Simulation summary

Q: What does GGA-PBEsol give for RhAg6Au2 [Immm, orthorhombic]?
A: The D(E) averaged from about 0.4 eV below to about 0.4 eV above E_F is 0.464 states/eV per atom and the formation energy referenced to the I4/mmm phases of RhAu8 and RhAg8 is -31.95 meV/atom.